Calculated properties

r2SCAN meta-GGA predicts that YNi4Au (F-43m) (no spin) has an enthalpy of formation of -0.3 eV/atom.
DFT (PBEsol) predicts that monoclinic Cs3CuRhO5 (cesium copper rhodium oxide) (C2/m) has a density of 4.50 g/cm³.
r2SCAN meta-GGA gives tetragonal intermetallic Hf2Pd3 (I4/mmm) a cell volume per atom of 17 Å³ per atom.
HSE06 hybrid DFT predicts that tetragonal TlGa2F7 (thallium gallium fluoride) (I4/mmm) has a calculated energy gap of 2.1 eV.
DD-r²SCANH with spin-orbit coupling predicts that orthorhombic Ba2Hf3O8 (barium hafnium oxide) (Cmmm) has a calculated energy gap of 5.9 eV.
HSE06 hybrid DFT gives tetragonal CaBeF4 (calcium beryllium fluoride) (I41/amd) a calculated energy gap of 10.4 eV.
RPBE gives a (1 3 0)-oriented orthorhombic V3CAs surface (Cmcm) an Ea(H2(g) dissociative adsorption, RPBE) of 0.04 eV, a RPBE energy barrier for H2 dissociation from the molecularly adsorbed state of 0.15 eV, a RPBE transition-state energy for H2 dissociation of 0.03 eV, a ΔE_ads of undissociated H2 at the RPBE level of -0.12 eV and a RPBE dissociative adsorption energy of H2 (adjacent fragments) of -0.40 eV.
r2SCAN meta-GGA gives tetragonal CsF2 (cesium fluoride) (I4/mmm) a density of 4.10 g/cm³, a ΔE vs. competing phases of -49 meV/atom and a cohesive energy of the solid of 2.86 eV/atom.
DFT (PBE) predicts that orthorhombic NbRuSi (niobium ruthenium silicide) (Ima2) has a total magnetic moment per atom of 0.0 μB per atom.
PBEsol+DMFT at 600 K with a fixed double counting, paramagnetic predicts that CsTi2Te3 (P4/mmm) (double counting: fixed, kelvin: 600) has an energy gap from paramagnetic DMFT of 0.0 eV, a mass renormalisation factor within DMFT of 3.2, a Sommerfeld coefficient γ per formula unit from DMFT of 86.0 mJ/(mol K²), a largest screened local moment along one axis from paramagnetic DMFT of 1.3 μB and a largest instantaneous local magnetic moment along one axis from DMFT of 1.89 μB.
r2SCAN meta-GGA predicts that trigonal AgYF4 (silver yttrium fluoride) (P3) has a cell volume per atom of 13 Å³ per atom.
r²SCAN+U gives mawbyite (PbFe2(AsO4)2(OH)2) a total magnetic moment per atom of 0.0 μB per atom.
r2SCAN meta-GGA predicts that monoclinic V3BrCl5 (Cm) has a cell volume per atom of 22 Å³ per atom.
r2SCAN meta-GGA predicts that orthorhombic TeO2 (Pna21) has a density of 5.28 g/cm³ and a cohesive energy of the solid of 3.67 eV/atom. When TeO2 (P41212) is measured, the cohesive energy is 3.57 eV per atom (heats of formation). When TeO2 (α (paratellurite), P41212) is measured, the density is 6 g/cm³ (single crystal).
PBEsol+U+V (U and V by linear response) predicts that tetragonal CrSbO4 (I41md) (element: Cr) has a maximum local magnetic moment (PBEsol+U+V) of 2.46 μB.
r2SCAN meta-GGA predicts that monoclinic KPtHfTe3 (potassium platinum hafnium telluride) (P21/m) has a cell volume per atom of 30 Å³ per atom.
r2SCAN meta-GGA gives alpha-ThC2 (C2/c) a total magnetic moment per atom of 0.0 μB per atom.
r2SCAN meta-GGA gives HfIrAs (Pnma) a cell volume per atom of 16 Å³ per atom.
r²SCAN+rVV10 gives hexagonal Ni2Ta9S6 (nickel tantalum sulfide) (P-62m) a cell volume per atom of 18 Å³ per atom.
r2SCAN meta-GGA gives trigonal NaCuF4 (sodium copper fluoride) (P-3) (remark: the magnetic order is undecided) a total magnetic moment per atom of 0.1 μB per atom.
HSE06 hybrid DFT gives monoclinic CaYO2(NO2) (Cm) a total magnetic moment per atom of 0.0 μB per atom.
r²SCAN+rVV10 predicts that monoclinic V2P2O7 (C2/m) has a cell volume per atom of 11 Å³ per atom.
r²SCAN+rVV10 gives tetragonal Ca3Cu2O4I2 (I4/mmm) a density of 4.88 g/cm³, a ΔE vs. competing phases of -8 meV/atom and a cohesive energy of the solid of 4.67 eV/atom.
r²SCAN+U predicts that tetragonal Sr2FeRhO6 (strontium iron rhodium oxide) (I4/mmm) has a density of 5.91 g/cm³ and a ΔE vs. competing phases of 8 meV/atom.
r2SCAN meta-GGA predicts that cubic intermetallic FePd6Bi (Fm-3m) has a maximum on-site magnetic moment of 3.61 μB, a saturation magnetic polarisation Js of 0.00 T, a magnitude of the spin polarization at the Fermi level of 0.0 % and an energy change from FM to the most stable non-FM ordering of -71 meV per magnetic atom.
r2SCAN meta-GGA predicts that rhombohedral NiPtO3 (nickel platinum oxide) (R-3) has an enthalpy of formation of -0.8 eV/atom.
r2SCAN meta-GGA gives ScNiP (Pnma) a K0 of 158 GPa.
DFT (PBE) gives TbNiIn (P-62m) an enthalpy of formation of -0.5 eV/atom.
r2SCAN meta-GGA predicts that cubic FeH (iron hydride) (Fm-3m) has a calculated energy gap of 0.0 eV.
HSE06 hybrid DFT gives orthorhombic Hf4Ta2O13 (hafnium tantalum oxide) (Ima2) a total magnetic moment per atom of 0.0 μB per atom.
r2SCAN meta-GGA predicts that LiHf2AsS3 (P-1) has a cell volume per atom of 21 Å³ per atom.
r²SCAN+U predicts that trigonal MnFeSbO6 (P312) has a maximum on-site magnetic moment of 4.08 μB, a saturation magnetic polarisation Js of 0.00 T and an energy change from FM to the most stable non-FM ordering of -21.7 meV per magnetic atom.